When SiN2 (Pa-3) (-1.2% uniaxial strain along [001]) is calculated with GFN1-xTB (tight binding), the energy relative to the unstrained structure is 2.353 meV atom⁻¹ and the uniaxial stress (tension positive) is -8.270 GPa. We ran r2SCAN-L on tetragonal CdPb$_{3}$Se$_{4}$ (P4/mmm, No. 123) (biaxially strained by +1% in the (100) plane) and found that its energy relative to the unstrained structure is 1.689 meV atom⁻¹ and its avg. in-plane stress (+ = tension) is 0.891 GPa.